According to r2SCAN+U, the (011) surface of BaY2NiO5 in Immm (ending in half a plane of Ba over O) has an isotropic part of the surface stress tensor (positive for tension) of 1.5 N/m. According to r2SCAN with HSE06 band edges, an Al atom occupying a Ge lattice site in tetragonal Hf3GeO8 in #121 has a (2+/3+) CTL above the VBM of 0.52 eV, a (2+/3+) CTL below the CBM of 5.87 eV, a (+/2+) CTL above the VBM of 0.69 eV, a (+/2+) CTL below the CBM of 5.69 eV, a (-/0) CTL above the VBM of 0.89 eV and a (-/0) CTL below the CBM of 5.49 eV. According to HSE06 hybrid DFT, the random-alloy phase of CaNixFe1−xSi2O6 (x = 0.75) in #15 has a computed Eg of 3.52 eV. At the r2SCAN meta-GGA level, a (10-1)-oriented surface of monoclinic Nb3LaO9 in #11 (La-terminated, with 2 O beneath) shows an energy of occupied surface states above the valence band maximum of 0.29 eV and an isotropic part of the surface stress tensor (positive for tension) of 1.3 N/m. At the r2SCAN meta-GGA level, O on N's site next to a vacancy of Si in Si2N2O in Cmc21 (remark: O_N–v_Si can rearrange into a lower defect; v_Si can rearrange into a lower defect) shows an Eb (O_{N}^+ + V_{Si}^0 -> (O_{N}-V_{Si})^+, positive means attraction) of 1.67 eV and an Eb (O_{N}^+ + V_{Si}^- -> (O_{N}-V_{Si})^0, positive means attraction) of 3.20 eV. At the r2SCAN meta-GGA level, the (2-21) surface of Na4SnO4 in P-1 (ending in NaO (out of Na4SnO4) over Na3SnO3 (out of Na4SnO4) and Na4SnO4) shows a computed surface electronic gap of 1.98 eV. At the r2SCAN meta-GGA level, a (001)-oriented surface of clinopyroxene calcium magnesium metasilicate (terminated by half a layer of O, with O beneath) shows a surface energy per unit area of 1.34 J m⁻². According to r2SCAN with HSE06 band edges, an Er atom occupying a Rh lattice site in rhombohedral rhodium trifluoride in #167 (in the growth that favours it most) has a defect formation energy E^f for a mid-gap Fermi level of 0.98 eV.